- 4H-SiC (P63mc), Pt on C's site, 4H polytype, quasi-cubic (k) C site, charge +2, no free-carrier scattering, 1e20 defects/cm³: PBEsol (partly with r2SCAN force constants) + T-matrix and Boltzmann transport (remark: the same calculation in r2SCAN missed its lab check on dopants that give free carriers; the defect's scattering is probably a little low; from a small supercell, whose images affect the defect strongly) mean defect-induced phonon scattering rate at 2 THz 160 ns⁻¹, mean defect-induced phonon scattering rate at 3 THz 770 ns⁻¹, mean defect-induced phonon scattering rate at 4 THz 63 ns⁻¹, mean defect-induced phonon scattering rate at 6 THz 49 ns⁻¹, mean defect-induced phonon scattering rate at 8 THz 130 ns⁻¹, mean defect-induced phonon scattering rate at 12 THz 160 ns⁻¹
- beta-Ga2O3 (C2/m), Si_Ga defect, tetrahedral Ga site, charge +1, no free-carrier scattering, 1e20 defects/cm³: PBEsol (partly with r2SCAN force constants) + T-matrix and Boltzmann transport (remark: the same calculation in r2SCAN missed its lab check on dopants that give free carriers; the defect's scattering is probably a little low) mean defect-induced phonon scattering rate at 1.5 THz 1.2 ns⁻¹, mean defect-induced phonon scattering rate at 2 THz 8.4 ns⁻¹, mean defect-induced phonon scattering rate at 3 THz 41 ns⁻¹, mean defect-induced phonon scattering rate at 4 THz 57 ns⁻¹, mean defect-induced phonon scattering rate at 6 THz 76 ns⁻¹